Q: What does r2SCAN meta-GGA give for PtAg (R$\bar{3}$m, No. 166) (-0.5% (0001) biaxial strain)?
A: The lattice parameter a is 2.783 Å, the lattice parameter c is 28.58 Å, the density is 15.74 g/cm^3, the mean distance to the closest neighbouring atom is 2.783 Å, the shortest Ag–X distance (X in the first shell) is 2.783 Å and the longest center-to-vertex distance in the Ag coordination polyhedron is 2.907 Å.